DFT results

Ag2InAs (space group Pmm2), no spin
functional: r²SCAN+rVV10
calculated band-gap energy: 0.00 eV